| formula | symmetry | system | method | surface energy σ [J/m²] |
|---|---|---|---|---|
| Ca2AlF8 (calcium aluminum fluoride) | C2/m | (100)-oriented surface, thickness t = 8.8 Å | r2SCAN+D3(BJ)-ATM | 0.8 |